DFT results

At the r²SCAN level, Pd interstitial migration in cubic BAs (space group F-43m) (path: the lowest for long-range travel, charge 0) (remark: not checked against measurements) shows a lowest principal value of the migration dipole tensor, P_saddle − ⟨P_ground⟩ with the ground state averaged over its orientations (positive when it dilates the lattice) of -3.4 eV, an intermediate principal component of the activation elastic dipole, saddle point minus orientation-averaged ground state (positive if it expands the crystal) of -0.9 eV and a largest principal value of the saddle-point elastic dipole tensor relative to the orientationally averaged ground-state dipole tensor (positive for lattice expansion) of 1.6 eV.
At the r²SCAN level, vacancy-mediated Cr diffusion on the Ag sublattice in 3C-Ag (path: the lowest for long-range travel) (remark: a rival form or path lies close; the same calculation in PBEsol missed its lab check) shows a lowest principal value of the migration dipole tensor, P_saddle − ⟨P_ground⟩ with the ground state averaged over its orientations (positive when it dilates the lattice) of -0.5 eV, an intermediate principal component of the activation elastic dipole, saddle point minus orientation-averaged ground state (positive if it expands the crystal) of 0.9 eV and a largest principal value of the saddle-point elastic dipole tensor relative to the orientationally averaged ground-state dipole tensor (positive for lattice expansion) of 5.3 eV.
At the r²SCAN level, vanadium interstitial migration in HfSiO4 (space group I4_1/amd) (path: the lowest for long-range travel along one line, charge +2) (remark: the supercell may bias an open shell's anisotropy; not checked against measurements) shows a lowest principal value of the migration dipole tensor, P_saddle − ⟨P_ground⟩ with the ground state averaged over its orientations (positive when it dilates the lattice) of -3.9 eV, an intermediate principal component of the activation elastic dipole, saddle point minus orientation-averaged ground state (positive if it expands the crystal) of 2.8 eV and a largest principal value of the saddle-point elastic dipole tensor relative to the orientationally averaged ground-state dipole tensor (positive for lattice expansion) of 8.8 eV.
According to HSE06, P interstitial migration in BN (space group F-43m) (path: the lowest for long-range travel, charge +1) (remark: a rival form or path lies close; not checked against measurements) has a lowest principal value of the migration dipole tensor, P_saddle − ⟨P_ground⟩ with the ground state averaged over its orientations (positive when it dilates the lattice) of -16.5 eV, an intermediate principal component of the activation elastic dipole, saddle point minus orientation-averaged ground state (positive if it expands the crystal) of 7.7 eV and a largest principal value of the saddle-point elastic dipole tensor relative to the orientationally averaged ground-state dipole tensor (positive for lattice expansion) of 20.2 eV.
According to r²SCAN, Te migration by the vacancy mechanism in zinc-blende GaAs (space group F-43m) (path: the lowest for long-range travel, on As's site, paired with a vacancy of As, charge -2) (remark: a rival form or path lies close; this method missed its lab check) has a lowest principal value of the migration dipole tensor, P_saddle − ⟨P_ground⟩ with the ground state averaged over its orientations (positive when it dilates the lattice) of -19.6 eV, an intermediate principal component of the activation elastic dipole, saddle point minus orientation-averaged ground state (positive if it expands the crystal) of 0.5 eV and a largest principal value of the saddle-point elastic dipole tensor relative to the orientationally averaged ground-state dipole tensor (positive for lattice expansion) of 7.0 eV.
According to RPBE, Au migration by the vacancy mechanism in W (space group Im-3m) (path: the lowest for long-range travel, on W's site, paired with a vacancy of W) (remark: the same calculation in PBEsol missed its lab check) has a lowest principal value of the migration dipole tensor, P_saddle − ⟨P_ground⟩ with the ground state averaged over its orientations (positive when it dilates the lattice) of -3.0 eV, an intermediate principal component of the activation elastic dipole, saddle point minus orientation-averaged ground state (positive if it expands the crystal) of 3.0 eV and a largest principal value of the saddle-point elastic dipole tensor relative to the orientationally averaged ground-state dipole tensor (positive for lattice expansion) of 6.3 eV.
At the GGA-PBEsol level, vacancy-mediated Ta diffusion on the Nb sublattice in bcc Nb (path: the lowest for long-range travel) (remark: an unconfirmed saddle; this method missed its lab check) shows a lowest principal value of the migration dipole tensor, P_saddle − ⟨P_ground⟩ with the ground state averaged over its orientations (positive when it dilates the lattice) of -6.3 eV, an intermediate principal component of the activation elastic dipole, saddle point minus orientation-averaged ground state (positive if it expands the crystal) of 2.7 eV and a largest principal value of the saddle-point elastic dipole tensor relative to the orientationally averaged ground-state dipole tensor (positive for lattice expansion) of 2.7 eV.
At the GGA-PBEsol level, vacancy-mediated N diffusion on the S sublattice in zinc-blende ZnS (space group F-43m) (path: the lowest for long-range travel, charge +1) (remark: not checked against measurements) shows a lowest principal value of the migration dipole tensor, P_saddle − ⟨P_ground⟩ with the ground state averaged over its orientations (positive when it dilates the lattice) of -10.1 eV, an intermediate principal component of the activation elastic dipole, saddle point minus orientation-averaged ground state (positive if it expands the crystal) of -3.3 eV and a largest principal value of the saddle-point elastic dipole tensor relative to the orientationally averaged ground-state dipole tensor (positive for lattice expansion) of 3.6 eV.
According to RPBE, vacancy-mediated Co diffusion on the Ta sublattice in theta-TaN (path: the lowest for long-range travel within one plane) (remark: a rival form or path lies close; not checked against measurements) has a lowest principal value of the migration dipole tensor, P_saddle − ⟨P_ground⟩ with the ground state averaged over its orientations (positive when it dilates the lattice) of 1.3 eV, an intermediate principal component of the activation elastic dipole, saddle point minus orientation-averaged ground state (positive if it expands the crystal) of 4.1 eV and a largest principal value of the saddle-point elastic dipole tensor relative to the orientationally averaged ground-state dipole tensor (positive for lattice expansion) of 16.6 eV.
According to GGA-PBEsol, Ga interstitial migration in cubic Y2O3 (path: the lowest for long-range travel, charge +3) (remark: not checked against measurements) has a lowest principal value of the migration dipole tensor, P_saddle − ⟨P_ground⟩ with the ground state averaged over its orientations (positive when it dilates the lattice) of -10.5 eV, an intermediate principal component of the activation elastic dipole, saddle point minus orientation-averaged ground state (positive if it expands the crystal) of -0.4 eV and a largest principal value of the saddle-point elastic dipole tensor relative to the orientationally averaged ground-state dipole tensor (positive for lattice expansion) of 2.3 eV.